Simulation summary

When the (11-20) surface plane of SrCdSnH2 (space group No. 156) (9.5 Å film) is calculated with r2SCAN, the surface energy is 0.54 J/m².

We ran PBEsol on the (100) surface of orthorhombic Cu2GeSe3 (space group Imm2) (8.0 Å film) and found that its surface energy is 0.36 J/m².